First-principles data

With r2SCAN+rVV10, we obtain for one H2O molecule on free-standing monolayer h-BN with a divacancy (dissociated and chemisorbed) (remark: bonds of the sheet break open; one such state, which may not be the lowest) a largest sheet-atom displacement of 0.66 Å and a total magnetization of 0.00 μB.